Calculated properties

Task: estimate the ωB97M-V//ωB97X-D3(BJ) result for the gas-phase dissociative electron attachment e⁻ + MgCl(SMe) → Mg(SMe)⁻ + Cl (remark: not checked against measurements).
Answer: 0 K thermochemical threshold energy 3.41 eV

Task: estimate the ωB97M-V//ωB97X-D3(BJ) result for SiF3⁺ formation from gas-phase SiF3I (e⁻ + SiF3I → SiF3⁺ + I + 2e⁻) (remark: not checked against measurements).
Answer: 0 K thermochemical threshold energy 12.39 eV

Task: estimate the r²SCAN-D4//ωB97X-D3(BJ) result for the gas-phase dissociative ionization e⁻ + SiF4(NHMe2) → SiF4⁺ + HNMe2 + 2 e⁻ (remark: not checked against measurements).
Answer: 0 K thermochemical threshold energy 15.29 eV

Q: What does ωB97M-V//ωB97X-D3(BJ) give for the dissociative (e,2e) reaction of gas-phase Ru(OAc)3 leading to neutral Ru(OAc)2 and structurally rearranged OAc⁺ (remark: not checked against measurements)?
A: The 0 K thermochemical threshold energy is 10.98 eV.

Q: What does ωB97M-V//ωB97X-D3(BJ) give for the dissociative attachment process e + SiHF3 → F + SiHF2⁻ in the gas phase (remark: not checked against measurements)?
A: The 0 K thermochemical threshold energy is 5.18 eV.

Q: What does PBE0-D3(BJ)//ωB97X-D3(BJ) give for the gas-phase dissociative electron attachment e⁻ + ZrMe(OMe) → Zr(OMe) + CH3⁻ (remark: not checked against measurements; a ground state's spin is unsure)?
A: The 0 K thermochemical threshold energy is 3.05 eV.

Q: What does CCSD(T)//ωB97X-D3(BJ) give for the gas-phase ion-pair formation e⁻ + Ni(allyl) → Ni⁻ + allyl⁺ + e⁻ (remark: not checked against measurements)?
A: The 0 K thermochemical threshold energy is 9.22 eV.

Task: estimate the r²SCAN-D4//ωB97X-D3(BJ) result for the gas-phase dissociative electron attachment e⁻ + BH2(OEt) → BH2 + OEt⁻ (remark: not checked against measurements).
Answer: 0 K thermochemical threshold energy 4.16 eV

Task: estimate the PBE0-D3(BJ)//ωB97X-D3(BJ) result for the gas-phase ion-pair formation e⁻ + SiF4(PMe3) → SiF4⁻ + PMe3⁺ + e⁻ (remark: not checked against measurements).
Answer: 0 K thermochemical threshold energy 8.12 eV

Q: What does r²SCAN-D4//ωB97X-D3(BJ) give for the F⁻ + OsF2⁺ ion-pair channel of gas-phase OsF3 under electron impact (remark: not checked against measurements)?
A: The 0 K thermochemical threshold energy is 10.61 eV.

Q: What does B2GP-PLYP-D3(BJ)//ωB97X-D3(BJ) give for the dissociative attachment process e + InHF2 → F + InHF⁻ in the gas phase (remark: not checked against measurements)?
A: The 0 K thermochemical threshold energy is 2.75 eV.

Task: estimate the PBE0-D3(BJ)//ωB97X-D3(BJ) result for the gas-phase dissociative ionization e⁻ + ZrCl3(Me-amd) → ZrCl2(Me-amd) + Cl⁺ + 2 e⁻ (Me-amd: N,N'-dimethylacetamidinato) (remark: not checked against measurements).
Answer: 0 K thermochemical threshold energy 17.67 eV